First-principles data

- self-supporting (010)-cut sheet of orthorhombic HfO₂ (polar space group Pmn2_1, No. 31) made up of 4 layers of cations, indexed on a 3.4 × 5.1 × 3.8 Å cell, bare: one-shot HSE06 on r²SCAN+rVV10 orbitals and geometries (remark: not checked against measurements; the k-mesh can miss a band edge) ionization energy averaged over both surfaces 9.01 eV, mean electron affinity of the two faces 2.96 eV, calculated bandgap (counting any surface states) 6.1 eV
- substrate-free ZrO₂ film 8 cation layers thick, cut parallel to the (112) plane of the tetragonal P42/nmc crystal, indexed on a 3.6 × 3.6 × 5.2 Å cell, with 1 HF taken up on each face per 37 Å² cell: r²SCAN+rVV10 (remark: not checked against measurements; it may have no barrier to the lower form; sensitive to the arrangement of H; only metastable; the k-mesh can miss a band edge) ionization energy averaged over both surfaces 8.30 eV, mean electron affinity of the two faces 3.82 eV, calculated bandgap (counting any surface states) 4.5 eV
- freestanding Hf₀.₅Zr₀.₅O₂ membrane with (111) faces and 2 cation layers, derived from the polar oIII polymorph (Pca2_1), polar axis c, Hf and Zr in alternate planes, with 1 × (OH⁻ added on the positive face and H⁺ added on the negative face) per 45 Å² cell: one-shot HSE06 on r²SCAN+rVV10 orbitals and geometries (remark: this method missed its lab check; sensitive to the arrangement of H; the k-mesh can miss a band edge) bulk-based ionization potential (IP) of the positive polar face 7.72 eV, E_vac − E_VBM(bulk) at the negative polar surface 7.32 eV